Calculated properties

Q: What does r2SCAN give for the (101) surface plane of intermetallic PdPb2 [I4/mcm, #140] (8.9 Å thick film) (remark: doubtful: it includes the strain energy of another functional's geometry)?
A: The γ_surf is 0.54 J m-2.

Task: estimate the r²SCAN+rVV10 result for the (10-11) surface plane of heazlewoodite (nickel subsulfide) (4.1 Å thick film) (remark: doubtful: it includes the strain energy of another functional's geometry).
Answer: γ_surf 1.10 J m-2

Q: What does PBE give for the (110) surface plane of bcc iron [Im-3m, #229] (5.9 Å thick film) (remark: doubtful: it includes the strain energy of another functional's geometry)?
A: The γ_surf is 2.66 J m-2.
In the lab, Fe (Im-3m) shows a mean surface energy of 1.95 J/m².

Task: estimate the WC result for the (0001) surface plane of β-silicon nitride [P63/m, #176] (7.3 Å thick film).
Answer: γ_surf 3.00 J m-2
In experiments on Si3N4 (phase not stated), the mean surface energy is 1.8 J/m² (clean powder surface).

Q: What does PBE+D3 give for the (110) surface plane of AgPS3 [C2/m, #12] (5.7 Å thick film) (remark: doubtful: it includes the strain energy of another functional's geometry)?
A: The γ_surf is 0.18 J m-2.

Task: estimate the PBE result for the (11-20) surface plane of cadmium zinc sulfide (CdZnS2) [R3m, #160] (7.9 Å thick film) (remark: doubtful: it includes the strain energy of another functional's geometry).
Answer: γ_surf 0.31 J m-2

Task: estimate the PBEsol result for the (11-20) surface plane of zirconium carbosulfide MAX phase (6.8 Å thick film).
Answer: γ_surf 2.48 J m-2

Q: What does PBE give for the (001) surface plane of low cristobalite (silica) (7.1 Å thick film)?
A: The γ_surf is 1.88 J m-2.
As measured, SiO2 (amorphous) has a mean surface energy of 0.259 J/m² (296 K, heat of solution).

Q: What does SevenNet-l3i5 (machine-learned potential) give for the (001) surface plane of Ga2Ge2O7 [C2/c, #15] (13.9 Å thick film)?
A: The γ_surf is 0.84 J m-2.

Q: What does PBE give for the (11-20) surface plane of Si3C2Sn [P3m1, #156] (7.0 Å thick film)?
A: The γ_surf is 0.63 J m-2.

Q: What does MACE-MPA-0 (machine-learned potential) give for the (11-20) surface plane of sodium niobate [R3c, #161] (5.5 Å thick film)?
A: The γ_surf is 0.65 J m-2.

Q: What does PBEsol give for the (001) surface plane of W3GeSi5 [C2, #5] (6.6 Å thick film)?
A: The γ_surf is 2.27 J m-2.

Q: What does PBE give for the (110) surface plane of intermetallic MgLaHg2 [Fm-3m, #225] (10.5 Å thick film)?
A: The γ_surf is 0.70 J m-2.

Task: estimate the LDA (VWN) result for the (001) surface plane of Hf3C2N [I4/mmm, #139] (13.7 Å thick film) (remark: doubtful: it includes the strain energy of another functional's geometry).
Answer: γ_surf 2.15 J m-2

Task: estimate the r²SCAN+rVV10 result for the (001) surface plane of intermetallic CoRu [Cmcm, #63] (11.7 Å thick film) (remark: doubtful: it includes the strain energy of another functional's geometry).
Answer: γ_surf 2.69 J m-2

Q: What does r2SCAN give for the (010) surface plane of SnGeN2 [Ima2, #46] (11.5 Å thick film) (remark: doubtful: it includes the strain energy of another functional's geometry)?
A: The γ_surf is 1.21 J m-2.

Task: estimate the PBE result for the (11-20) surface plane of Cd2AsCl [P3m1, #156] (8.9 Å thick film) (remark: doubtful: it includes the strain energy of another functional's geometry).
Answer: γ_surf 0.11 J m-2

Task: estimate the PET-MAD-S 1.6 (machine-learned potential) result for the (100) surface plane of molybdenum tungsten silicide (MoWSi4) [P4/nmm, #129] (8.1 Å thick film).
Answer: γ_surf 2.87 J m-2

Q: What does PET-OMat-S (machine-learned potential) give for the (010) surface of W3Mo2 [Fmmm] (8.9 Å film)?
A: The γ_surf is 3.02 J m-2.

Task: estimate the PBEsol result for the (11-20) surface of TlBiTe2 [R-3m] (6.7 Å film).
Answer: γ_surf 0.49 J m-2

Q: What does PBE give for the (111) surface plane of CaF2-type cobalt disilicide (12.3 Å thick film) (remark: doubtful: it includes the strain energy of another functional's geometry)?
A: The γ_surf is 1.52 J m-2.

Q: What does MACE-MPA-0 (machine-learned potential) give for the (010) surface plane of silver thallium telluride (AgTlTe) [Pnma, #62] (9.7 Å thick film)?
A: The γ_surf is 0.18 J m-2.

Q: What does PBEsol give for the (101) surface of LaNi2As2 [I4/mmm] (3.8 Å film)?
A: The γ_surf is 1.10 J m-2.

Task: estimate the optB88-vdW result for the (0001) surface of Ru3Ga [P63/mmc] (10.8 Å film) (remark: doubtful: it includes the strain energy of another functional's geometry).
Answer: γ_surf 1.71 J m-2

Task: estimate the PET-MAD-S 1.6 (machine-learned potential) result for the (010) surface plane of orthorhombic platinum silicide (3.6 Å thick film).
Answer: γ_surf 1.24 J m-2

Task: estimate the r2SCAN result for the (11-20) surface plane of AlBN2 [R3m, #160] (5.7 Å thick film) (remark: doubtful: the cells may differ in a second way, such as a distortion that only some of them made, so their differences needn't come from the stated change).
Answer: γ_surf 0.83 J m-2

Q: What does PET-MAD-S 1.6 (machine-learned potential) give for the (11-20) surface plane of Al2AsBi [R3m, #160] (4.2 Å thick film)?
A: The γ_surf is 0.44 J m-2.

Task: estimate the PBEsol result for the (100) surface of TiNiGe2 [Pmn21] (3.9 Å film).
Answer: γ_surf 1.27 J m-2

Q: What does PBEsol give for the (110) surface plane of rock-salt lanthanum phosphide (12.7 Å thick film)?
A: The γ_surf is 1.28 J m-2.

Task: estimate the PBE result for the (010) surface plane of α-tin monosulfide [Pnma, #62] (8.0 Å thick film).
Answer: γ_surf 0.33 J m-2

Q: What does MACE-MPA-0+D3(BJ) (machine-learned potential) give for the (010) surface plane of tantalum pentoxide [Cmmm, #65] (13.1 Å thick film)?
A: The γ_surf is 0.92 J m-2.

Task: estimate the PET-OMat-S (machine-learned potential) result for the (0001) surface plane of hcp copper (10.5 Å thick film).
Answer: γ_surf 1.40 J m-2
As measured, Cu (Fm-3m) has a mean surface energy of 1.73 J/m².